Calculated properties

Calculations on p-type conduction in GeSi2S6 (C2/c) with r2SCAN + spin-orbit coupling yield a peak thermoelectric power factor per relaxation time at 300 K of 6.2 ×10¹⁰ W/(m K² s), a peak thermoelectric power factor per relaxation time at 600 K of 14 ×10¹⁰ W/(m K² s) and a peak thermoelectric power factor per relaxation time at 900 K of 17 ×10¹⁰ W/(m K² s).
Calculations on n-type carriers in PbBi4Te7 (P-3m1) with r2SCAN + spin-orbit coupling (remark: The undoped crystal's own electrons and holes change the coefficient by 10 μV/K or more up to 10¹⁹ per cm³ at 300 K, up to 10¹⁹ at 600 K and up to 10²⁰ at 900 K, and the second set's often at heavier doping and lower temperature too. Those values, of which some even have their sign reversed, hang on the gap, and on giving electrons and holes the same relaxation time. r2SCAN usually makes a gap too narrow. HSE06 gives these bands a gap of 0.07 eV) yield a Seebeck coefficient (1e+18 cm⁻³ doping, 300 K) of -40 μV K⁻¹, a Seebeck coefficient (1e+19 cm⁻³ doping, 300 K) of -163 μV K⁻¹ and a Seebeck coefficient (1e+20 cm⁻³ doping, 300 K) of -48 μV K⁻¹.
With r2SCAN+U, we obtain for nickel niobate (P321) (300 K) a 50% thermal conductivity accumulation frequency at 100 nm grain size of 77 cm⁻¹ and a 90% thermal conductivity accumulation frequency at 100 nm grain size of 234 cm⁻¹.
With HSE06 + spin-orbit coupling, we obtain for Ag3VS4 (Pmn21) an intrinsic Seebeck coefficient at 900 K of 395 μV K⁻¹.
With r2SCAN and HSE06, we obtain for SrLaZnRuO6 (Pc) a high-frequency dielectric constant of 5.31, an ionic part of the relative permittivity of 20.3, an index of refraction of 2.31, a linear birefringence of 0.024, a reflectance in the transparent region below the gap of 0.156 and an αel of 17.4 Å³ per formula unit.
Calculations on Ba4GeI4 (C2/m) (300 K) with r2SCAN+rVV10 yield a 50% thermal conductivity accumulation frequency at 100 nm grain size of 27 cm⁻¹ and a 90% thermal conductivity accumulation frequency at 100 nm grain size of 90 cm⁻¹.
With HSE06 + spin-orbit coupling, we obtain for Lu2Ta2O7 (Fd-3m) a number density of carriers of each sign without doping at 300 K of 5.6e+19 per cm³, a number density of carriers of each sign without doping at 600 K of 1.2e+20 per cm³ and a number density of carriers of each sign without doping at 900 K of 2.1e+20 per cm³.
With HSE06 + spin-orbit coupling, we obtain for electrons in ilmenite-type ZnTiO3 (R-3) a peak thermoelectric power factor per relaxation time at 300 K of 36 ×10¹⁰ W/(m K² s), a peak thermoelectric power factor per relaxation time at 600 K of 44 ×10¹⁰ W/(m K² s) and a peak thermoelectric power factor per relaxation time at 900 K of 45 ×10¹⁰ W/(m K² s).
Calculations on monoclinic K1.5Na0.5CrO4 with r2SCAN yield a root-mean-square displacement of K along one axis at 0 K of 0.065 angstrom, a root-mean-square displacement of Na along one axis at 0 K of 0.064 angstrom, a root-mean-square displacement of Cr along one axis at 0 K of 0.044 angstrom and a root-mean-square displacement of O along one axis at 0 K of 0.075 angstrom.
With r2SCAN + spin-orbit coupling, we obtain for n-type carriers in antimony trisulfide (C2/m) a Seebeck coefficient (1e+18 cm⁻³ doping, 300 K) of -383 μV K⁻¹, a Seebeck coefficient (1e+19 cm⁻³ doping, 300 K) of -212 μV K⁻¹, a Seebeck coefficient (1e+20 cm⁻³ doping, 300 K) of -101 μV K⁻¹ and a Seebeck coefficient (1e+21 cm⁻³ doping, 300 K) of -23 μV K⁻¹.
With r2SCAN, we obtain for La2Hf2O5Se2 (I4/mmm) an average phonon frequency of the La atoms of 132 cm⁻¹, an average phonon frequency of the Hf atoms of 165 cm⁻¹, an average phonon frequency of the O atoms of 398 cm⁻¹ and an average phonon frequency of the Se atoms of 147 cm⁻¹.
Calculations on p-type conduction in Ca4Bi2Te (I-42d) with HSE06 + spin-orbit coupling yield a Seebeck coefficient (1e+18 cm⁻³ doping, 900 K) of 521 μV K⁻¹, a Seebeck coefficient (1e+19 cm⁻³ doping, 900 K) of 331 μV K⁻¹ and a Seebeck coefficient (1e+20 cm⁻³ doping, 900 K) of 163 μV K⁻¹.
With r2SCAN, we obtain for Cu2ZnSiTeS3 (Cm) a C44 of 47.9 GPa, a C55 of 46.4 GPa, a C66 of 21.8 GPa, a C15 of -0.4 GPa, a C25 of -2.4 GPa and a C35 of 0.5 GPa.
Calculations on CaCu2O3 (Cmmm) with r2SCAN and HSE06 yield a high-frequency dielectric constant of 4.76, an ionic part of the relative permittivity of 6.88, an index of refraction of 2.18, a linear birefringence of 0.581, a reflectance in the transparent region below the gap of 0.138 and an αel of 9.44 Å³ per formula unit.
With r2SCAN, we obtain for Ta5As4 (I4/m) a superconducting transition temperature for μ* = 0.10 of 0.12 K and a superconducting transition temperature for μ* = 0.16 of 0.00 K.
With HSE06 + spin-orbit coupling, we obtain for p-type conduction in potassium lead sulfate (R-3m) a Seebeck coefficient (1e+18 cm⁻³ doping, 600 K) of 769 μV K⁻¹, a Seebeck coefficient (1e+19 cm⁻³ doping, 600 K) of 571 μV K⁻¹, a Seebeck coefficient (1e+20 cm⁻³ doping, 600 K) of 372 μV K⁻¹ and a Seebeck coefficient (1e+21 cm⁻³ doping, 600 K) of 172 μV K⁻¹.
With r2SCAN+rVV10 and r2SCAN, we obtain for BaZnSnS4 (Fdd2) a C11 of 73.1 GPa, a C12 of 25.6 GPa, a C13 of 22.3 GPa, a C22 of 49.6 GPa, a C23 of 27.6 GPa and a C33 of 78.4 GPa.
With r2SCAN, we obtain for ZrCuGeAs (P4/nmm) a distance between the nearest copper and arsenic atoms of 2.50 angstrom, a distance between nearest germanium atoms of 2.62 angstrom and a distance between the nearest zirconium and arsenic atoms of 2.80 angstrom.
Calculations on In2AlSb3 (I-4m2) with r2SCAN and r2SCAN+rVV10 yield a highest polar LO phonon frequency of 316 cm⁻¹.
With r2SCAN, we obtain for SrMgSF2 (P4mm) a powder SHG coefficient of 0.89 pm/V, a max. d_SHG (all polarizations parallel) of 1.61 pm/V and a Miller's rule coefficient Δ of 0.101 pm/V.
With r2SCAN and r2SCAN+rVV10, we obtain for La3AuSiSe7 (P63) an ε(0) of 15.2.
Calculations on AgIn5Te8 (P-42m) with r2SCAN (remark: signs depend on the cell's orientation) yield a second-order nonlinear coefficient d14 of -137 pm/V.
Calculations on Sr2TeI2 (P-3m1) (300 K) with r2SCAN+rVV10 yield a median vg (heat carriers, highest-κ direction) of 1.1 km s⁻¹ and a median lifetime of heat-carrying phonons along the direction of highest thermal conductivity of 17 ps.
With r2SCAN, we obtain for CuRu2(P2O7)2 (P-1) an average on-site harmonic force constant for copper of 111 N/m, an average on-site harmonic force constant for ruthenium of 523 N/m, an average on-site harmonic force constant for phosphorus of 922 N/m and an average on-site harmonic force constant for oxygen of 361 N/m.